Computed values

Formula & Symmetry & System & Method & Remark & Result \\
\hline
Ba3O & Cmme, No. 67 & (110) facet, 12.0-Å-thick slab & LDA & - & work function φ 2.36 eV \\
TaNi2Ge3 & P4/mmm, No. 123 & - & BEEF-vdW & - & computed band gap 0.00 eV \\
La4Te2SeS & P2/m, No. 10 & - & PBEsol & doubtful: the average over energy may be far from the value at the Fermi level itself, and can even change the other way & density of states N(E) averaged over approximately EF ± 0.4 eV 0.538 states/eV per atom \\
CoPt2Cu & I4/mmm, No. 139 & (100) facet, 5.7-Å-thick slab & PBEsol & - & surface energy 2.37 J m⁻² \\
BeCN2 & I-4m2, No. 119 & B_C, sublattice concentration 1/9 & r2SCAN & - & unit-cell edge length a 2.959 Å; c-axis lattice parameter 8.640 Å; ⟨d⟩ from the doped site to its 2 NNs 1.319 Å; per-atom volume change ΔV/V0 0.097 % \\
TaSn3S4Se4 & P2/m, No. 10 & V_Se (q = 0) (next to 3 Sn), 24 atoms/cell & HSE06+D3(BJ) & - & density of states N(E) averaged over approximately EF ± 0.4 eV 0.208 states/eV per atom \\
K2Na2CuPdS4 & Cm & - & r2SCAN & - & density of states N(E) averaged over approximately EF ± 0.4 eV 0.210 states/eV per atom; mixing energy relative to KNaPdS2 and KNaCuS2 in the Cmc21 structure 1.953 meV/atom \\
K4LiAg3Ti2S8 & P1, No. 1 & - & r2SCAN & - & density 3.122 g/cm³; average nearest-neighbor distance ⟨dNN⟩ 2.520 Å; unit-cell edge length a 7.255 Å; length of lattice vector b 8.148 Å; c-axis lattice parameter 8.320 Å; avg. distance from Ag to its 3 NNs 2.531 Å \\
thorium nitride iodide & - & Br_I in a sheet, 12.5% Br doping & HSE06 & - & EA 2.70 eV \\
NaBi2 & Fd-3m & Ge substituting for Bi, 1 in 16 & r2SCAN & doubtful & substitution energy E_sub 0.77 eV \\
Y2NiAl4Si2 & I4/mmm, No. 139 & (101) facet, 8.0-Å-thick slab & r2SCAN & - & work function φ 3.98 eV \\
Nb2Ni3Si & P6_3/mmc, No. 194 & - & r2SCAN+rVV10 & - & density of states N(E) averaged over approximately EF ± 0.4 eV 1.216 states/eV per atom \\
CsPbAs & R3m, No. 160 & (010) facet, 19.6-Å-thick slab & r2SCAN & - & surface energy 0.31 J m⁻² \\
ZrInSn & Cmcm & - & r2SCAN & - & density of states N(E) averaged over approximately EF ± 0.2 eV 0.480 states/eV per atom \\
BaAs & P-62m, No. 189 & - & PET-OMat-S (machine-learned potential) & - & volume per atom 37.0 Å³ per atom \\
MnIr4 & I4/m, No. 87 & - & HSEsol & not the ground state & computed band gap 0.00 eV \\
HfPdAgAl & F-43m, No. 216 & (110) facet, 9.1-Å-thick slab & r2SCAN+D3(BJ)-ATM+SOC & - & density of states N(E) averaged over approximately EF ± 0.2 eV 0.526 states/eV per atom \\
karrooite (MgTi2O5) & Cmcm & Cu substituting for Mg, 1 in 6 & MACE-MPA-0 (machine-learned potential) & doubtful & substitution energy E_sub 4.96 eV \\
Au6GeBi2 & P-3m1 & (0001) surface, 5.8 Å film & HSE03 & doubtful: it includes the strain energy of another functional's geometry & surface energy 0.52 J m⁻² \\
CdSiN2 & I-42d, No. 122 & Sb_Si, sublattice concentration 1/8 & HSE06 & doubtful: it includes the strain energy of another functional's geometry & substitution energy E_sub 6.04 eV \\
WRu3 & I4/mmm, No. 139 & (100) facet, 9.5-Å-thick slab & r2SCAN+SOC & - & density of states N(E) averaged over approximately EF ± 0.2 eV 0.937 states/eV per atom \\
Cu3AsSe4 & I-42m & Co substituting for As, 1 in 4 & TM & - & density of states N(E) averaged over approximately EF ± 0.4 eV 0.478 states/eV per atom; spin polarization near the Fermi level 3.87 %; net spin magnetic moment per cell 1.125 μB; maximum site-projected spin moment 1.700 μB \\
Sr3V2O8 & R-3m & Mo substituting for V, 1 in 4 & r2SCAN & - & unit-cell edge length a 5.671 Å; c-axis lattice parameter 20.20 Å; ⟨d⟩ from the doped site to its 4 NNs 1.816 Å; per-atom volume change ΔV/V0 2.064 % \\
Ta2NbIn2S6 & C2, No. 5 & V_In (q = 0), 33-atom simulation cell, with respect to the elemental phases & optB88-vdW & doubtful: it includes the strain energy of another functional's geometry & defect formation energy 0.10 eV \\